Simulation summary

| crystal | system | functional | remark | core-electron binding energy shift ΔCEBE of O 1s from the O mean in the defect-free film [eV] |
|---|---|---|---|---|
| low-density a-InGaZnO₄ model with ρ = 5.53 g·cm⁻³ | O atom (neighbours Ga at 1.92 Å (which has 4 O), Zn at 1.97 Å (4 O), Zn at 2.01 Å (4 O), In at 2.26 Å (6 O); 2.45 Å from the defect) at an O vacancy holding one H (charge -1; as H on metal; the missing O was bonded to 1 In and 2 Zn; nearest metals Zn at 1.2 Å, In at 1.9 Å, Zn at 2.1 Å, Ga at 3.1 Å and Zn at 3.7 Å) | r2SCAN ΔSCF | not checked against measurements; a learned potential made the glass; metals trap two of the electrons, and in HSE06 such forms are almost never as stable as charge +1; includes a lasting rearrangement of the glass; without the cell's charged background, about 0.2 eV higher per unit of positive charge | -0.30 |